First-principles data

According to r²SCAN on r²SCAN+rVV10 geometries, a freestanding (010)-oriented HfO2 thin film 4 cation layers thick, cut from the ferroelectric orthorhombic Pca2_1 phase (P ∥ c, 2 × (O → 2 F) per face, 26 Å² cell) (remark: not checked against measurements; it may have no barrier to the lower form; only metastable) has a formation energy relative to bulk monoclinic P21/c and gas-phase HF and H2O at 0 K of -383.1 meV per cation.